formula & space group & theory & result \\
\hline
TiRhZn$_{2}$ & P2$_{1}$/m & DFT-r2SCAN & 3d-projected electron count per Ti site in the occupied bands 3.0; normalized first moment of the occupied Ti 3d projected density of states about E$_{F}$ -2.14 eV; 4d-projected electron count per Rh site in the occupied bands 8.5; normalized first moment of the occupied Rh 4d projected density of states about E$_{F}$ -3.08 eV; 3d-projected electron count per Zn site in the occupied bands 10; normalized first moment of the occupied Zn 3d projected density of states about E$_{F}$ -7.58 eV \\
LaMgAl & P63mc & DFT-r2SCAN & imaginary part of the interband dielectric function at 3 eV 7.5; imaginary part of the interband dielectric function at 5 eV 7.0 \\